Simulation summary

harmonic transition-state theory on RPBE//rev-vdW-DF2 predicts that the surface reaction SiH4* → SiH3* + H* on silicon-terminated Mo3Si(110) precovered with 3.0 CO/nm² (periodic surface cell of 1.35 square nanometres) has a log10 of the forward rate constant in s⁻¹ (200 °C) of 11.2, a log10 of the forward rate constant in s⁻¹ (300 °C) of 11.6, a log10 of the forward rate constant in s⁻¹ (400 °C) of 11.9, a log10 of the backward rate constant in s⁻¹ (300 °C, per site at unit coverages) of 12.8 and a log10 of the reaction probability per collision from the gas (300 °C, if the layer doesn't block it) of 0.0.
LAK on r2SCAN geometries gives an O atom (bonded to 2 In and 1 Ga; to 3 In and 1 Ga without the defect; 2.79 Å from the defect) at an O vacancy holding two H (charge 0; as two H on metals; the missing O was bonded to 2 In and 2 Ga; nearest metals Ga at 1.8 Å, In at 2.3 Å, Ga at 2.5 Å, In at 2.6 Å and Ga at 3.5 Å) in amorphous In-Ga-O with In:Ga = 3:1 (remark: such values missed their lab check; a learned potential made the glass) a quadrupole coupling C_Q of ¹⁷O of 4.64 MHz.
DFT (r2SCAN) predicts that a Zn atom (bonded to 3 O; 2.93 Å from the defect) at interstitial H (charge +1; as a hydroxyl; nearest metals Ga at 2.3 Å, Ga at 2.5 Å, Ga at 2.5 Å, Ga at 2.7 Å and Zn at 2.8 Å) in amorphous Ga-Zn-O with Ga:Zn = 2:1 (remark: such values missed their lab check; a learned potential made the glass; includes a lasting rearrangement of the glass; the sign means little, as η is near 1) has a quadrupole coupling C_Q of ⁶⁷Zn of 42.6 MHz and a field-gradient asymmetry η of 0.90.
r2SCAN on HSE06 geometries gives Ga on Si's site next to interstitial Na in alpha-quartz SiO2 (P3221) (charge +1, spin 1/2, about C1 symmetry, nucleus: O with 2 Si at 1.59 to 1.62 Å, 2.61 Å from the atom with the most spin) (remark: HSE06, which gave the structure, may spread the hole too far) a quadrupole coupling eQVzz/h of ¹⁷O of -4.92 MHz and a net spin on the atom (in its Voronoi cell) of 0.034 electrons.
r2SCAN on HSE06 geometries predicts that the Ti_Hf–In_Hf center in m-HfO2 (charge 0, spin 1/2, about C1 symmetry, nucleus: In with 7 O at 2.10 to 2.40 Å, part of the defect, 2.34 Å from the atom with the most spin) (remark: a lower, rearranged state exists; the isotropic part lacks core polarization) has an isotropic ¹¹⁵In hyperfine coupling a of -40.8 MHz and an axial ¹¹⁵In hyperfine coupling b (A∥ = a + 2b) of -1.07 MHz.
DFT (r2SCAN) gives Li on Al's site in ScAl7N8 (Cm) (an ordered alloy, on the 2a site with 4 N neighbours at a mean 1.91 Å) (remark: this charge state isn't settled) a distance from the Li atom to its nearest neighbour, N (charge +3) of 1.88 Å, a displacement of the Li atom from the lattice site (charge +3) of 0.79 Å, a distance from the Li atom to its nearest neighbour, N (charge +2) of 1.92 Å, a displacement of the Li atom from the lattice site (charge +2) of 0.67 Å, a distance from the Li atom to its nearest neighbour, N (charge -1) of 2.01 Å and a displacement of the Li atom from the lattice site (charge -1) of 0.14 Å.
r2SCAN on HSE06 geometries predicts that Co_Ti in tetragonal SrTiO3 (I4/mcm) (charge +1, spin 1, about C1 symmetry, nucleus: Ti with 6 O at 1.84 to 2.11 Å, 3.96 Å from the atom with the most spin) (remark: not checked against measurements; a lower, rearranged state exists; some of the distortion may be the host's own) has a quadrupole coupling eQVzz/h of ⁴⁷Ti of 14.8 MHz.
DFT (r2SCAN) gives an O atom (bonded to 2 In and 2 Zn; 3.14 Å from the defect) at an O vacancy (charge 0; the missing O was bonded to 1 In and 3 Zn; nearest metals Zn at 1.5 Å, Zn at 1.6 Å, Zn at 1.6 Å, In at 2.4 Å and Zn at 3.6 Å) in amorphous In-Ga-Zn oxide (In:Ga:Zn = 1:1:4) (remark: such values missed their lab check; a learned potential made the glass) a quadrupole coupling C_Q of ¹⁷O of -1.42 MHz and a field-gradient asymmetry η of 0.62.
rev-vdW-DF2//r2SCAN+rVV10 gives Si2Cl6 adsorbed on hydroxylated β-Ga2O3(010), with 5.8 terminal OH and 5.8 bridging OH per nm² (coverage 0.73 per nm², reacted: split into Si2Cl5 (on O) and Cl (on Ga), 1 Si-Cl bond opened) (remark: not checked against measurements; other products may be lower) a reactive adsorption energy from the gas (negative if exothermic) of -1.68 eV.
r2SCAN+rVV10 predicts that one Mo atom on free-standing monolayer h-BN with a six-atom hole (one ring) whose 6 rim atoms each carry one H (where it lands) has a shortest Mo-H distance of 2.64 Å.
r2SCAN+rVV10 predicts that a gain peak (mostly the symmetric Si-H stretch of SiH3 bonded to Si) in the infrared difference spectrum (after less before, reacting groups only, field normal to the surface, 20 cm-1 line width) of the step Si2H6(g) → SiH3* + SiH3* (at two neighbouring top atoms (bare Si and bare Si)) on otherwise H-passivated (111) surface of Si (slab model with a cell area of 1.2 nm²) (remark: not checked against measurements; the product may have lower forms) has an infrared intensity gained (per cell, as that of one line of the same height) of 35 km/mol.
optB88-vdW//rev-vdW-DF2 gives SiH2Br2(ads) on the mixed Mo–Si termination of tetragonal MoSi2(110) (remark: the same calculation in rev-vdW-DF2 missed its lab check on binding energies; some starts fell apart, so it may be short-lived) a harmonic free energy of adsorption at 10 Pa (200 °C) of -0.81 eV, a harmonic free energy of adsorption at 10 Pa (300 °C) of -0.56 eV and a harmonic free energy of adsorption at 10 Pa (400 °C) of -0.31 eV.
RPBE//rev-vdW-DF2 predicts that the reaction AlHI2* → AlI2* + H* on Al-terminated Ni2Al3(10-11) (remark: this method puts whole depositions too far uphill) has a reaction energy (each species adsorbed separately) of -0.01 eV.
PBEsol on HSE06 geometries gives the Sc_Hf–Al_Zr center in HfZrO4 (Pc) (polar orthorhombic phase, Hf and Zr in alternate (001) planes, charge -1, spin 1/2, about C1 symmetry, nucleus: Zr with 7 O at 2.03 to 2.31 Å, 4.72 Å from the atom with the most spin) (remark: this charge is never the stable one; the isotropic part is numerically unsure by about 3 MHz; the isotropic part lacks core polarization) an isotropic ⁹¹Zr hyperfine coupling a of -2.71 MHz.
RPBE//rev-vdW-DF2 predicts that the reaction Pt(CH3)3(Cp)* → Pt(CH3)3* + (Cp)* on Si-terminated PtSi(011) (axes b < a < c) precovered with 2.5 H per nm² (periodic surface cell of 1.58 square nanometres) (remark: the path may rise further; only an estimate, as no saddle converged; the reactant is unbound in this method, so this means little) has an activation barrier from the adsorbed reactant of 0.41 eV.
DFT (r2SCAN) gives interstitial Cu at the core of the pure-edge Lomer dislocation with P core atoms in GaP (F-43m) (Burgers vector 1/2⟨110⟩, line along ⟨110⟩, glide plane (001), core structure: 5/7 ring, one defect per 15.4 Å of line) (remark: this method missed its lab check in Si; may be much too strong, as the cell's other dislocations add to the shear; the crystal between the cell's cores is strongly sheared) a binding energy to the dislocation (positive if they attract, charge 0) of 0.67 eV.
r2SCAN on PBEsol geometries gives random substitution of copper by fluorine in CuAl (C2/m) (12% of Cu sites, equivalent to 6.0 per 100 total lattice sites) (remark: many defects may have changed form on relaxing) a rough share of the projected density of states at the Fermi level (on Al) of 28 %, a rough share of the projected density of states at the Fermi level (on Cu) of 70 % and a rough share of the projected density of states at the Fermi level (on F) of 2 %.
r2SCAN + T-matrix predicts that As_N in wurtzite GaN (P6_3mc) (+1 charge state with 1 unpaired e⁻) (remark: not checked against measurements; the defect's scattering is probably a little low; a charged defect's resonance can depend on the cell's size; leaves out scattering by the defect's spin or reorientation; rough, as its electronic state depends on the k-points; sensitive to a small gap between the defect's levels) has a lowest resonant phonon-scattering frequency (sharp or broad, from the scattering phase shifts) of 3.2 THz.
hybrid DFT (HSE06) predicts that interstitial H near the interface of HfO2/SiO2 on Si0.75Ge0.25(001) strained to Si (1.4 Å into the amorphous SiO2 from interface 1, the upper (001) face of Si0.75Ge0.25 against SiO2, bonded to 2 Si at charge +1, bonded to 1 Si at charge -1) (remark: one site in one model; its rebonding leaves an atom further out short of a bond; this method missed its lab check) has an isotropic Si-29 hyperfine coupling of the atom with the most spin (charge state 0) of -270.4 MHz.
r2SCAN+rVV10 gives an isolated Ni atom on a MoS2 monolayer under 3% in-plane biaxial tensile strain (remark: this method missed its lab check on barriers) a hopping diffusion barrier in the easiest direction of 0.817 eV.
hybrid DFT (HSE06) predicts that the Ti_Mg–Li_Mg center in rock-salt MgO (charge 0, spin 1/2, about Cs symmetry, nucleus: Ti with 6 O at 1.97 to 2.13 Å, part of the defect and with the most spin) (remark: transition-metal guests' couplings missed their lab check; much of the isotropic part may be the PAW potential's error; the orbital term is left out, and may be large) has an isotropic ⁴⁷Ti hyperfine coupling a of 44.0 MHz.
HSE06 ΔSCF on r2SCAN geometries gives the H_i–Vac_O center in zircon (ZrSiO4) (charge -3, atom: Zr with 1 H at 1.89 Å, 6 O at 2.22 to 2.75 Å, 1 Si at 2.58 Å and 1 Zr at 3.07 Å, 1.5 Å from the defect) (remark: such values missed their lab check, which had only other elements) a core-level Zr 3d binding-energy shift (relative to the perfect crystal) of -4.86 eV.
DFT (r2SCAN) gives an O atom (bonded to 3 Ga; 3.56 Å from the defect) at interstitial H (charge -1; as H on metal; nearest metals Ga at 1.7 Å, Ga at 1.9 Å, Ga at 2.7 Å, Ga at 3.3 Å and Ga at 3.4 Å) in amorphous Ga-Zn-O with Ga:Zn = 5:1 (remark: not checked against measurements; a learned potential made the glass; usually not the lowest form at this charge; without the cell's charged background, about 0.2 eV higher per unit of positive charge; with the core hole its sign may differ) an initial-state O 1s binding-energy shift (relative to its element's mean in the defect-free film) of -0.04 eV and an initial-state O 1s binding-energy shift (relative to the same atom without the defect) of -0.11 eV.
LAK ΔSCF on r2SCAN geometries gives an O atom (neighbours In at 2.10 Å (which has 6 O), In at 2.16 Å (5 O), In at 2.17 Å (6 O); 3.9 Å from the defect) at an O vacancy holding one H (charge -1; as H on metal; the missing O was bonded to 1 In and 3 Zn; nearest metals Zn at 1.9 Å, Zn at 2.1 Å, In at 2.3 Å, Zn at 2.4 Å and Zn at 2.8 Å) in amorphous In-Zn-O with In:Zn = 1:2 (remark: not checked against measurements; a learned potential made the glass; it may ionize in a larger cell; metals trap two of the electrons, and in HSE06 such forms are almost never as stable as charge +1; without the cell's charged background, about 0.2 eV higher per unit of positive charge) a core-level O 1s binding-energy shift (relative to its element's mean in the defect-free film) of -0.53 eV.